Computed values

With r²SCAN with HSE06 band edges, we obtain for the C_O defect in orthorhombic Ba₄Ti₃O₁₀ [Fmm2, no. 42] (Wyckoff 8d, x = 0.24, y = 0, z = 0.27) (remark: further charges may be stable) an E_c − ε(4+/0) of 1.20 eV.
With r²SCAN with HSE06 band edges, we obtain for the Eu_Ag defect in monoclinic silver metaphosphate [P2₁/c, no. 14] (remark: further charges may be stable) an E_c − ε(+/0) of 0.13 eV.